Computed values

compound	space group	case	theory	result
MgSc₂SnO₆	P-3m1	-	mBEEF	mean electron mass 0.63 m_e
CoNi₂InSb	P-6m2	-	r2SCAN	density of states within about 0.2 eV of the Fermi level 0.855 states/eV per atom
monoclinic aluminum niobate	-	Re_{Nb}, 1 in 6	revTPSS	net spin moment of the cell 2 μB; largest spin moment on one atom 1.412 μB
Ca2ScRh7P3	I-4m2	neutral Ca vacancy, 26-atom cell	PBEsol	density of states within about 0.4 eV of the Fermi level 0.681 states/eV per atom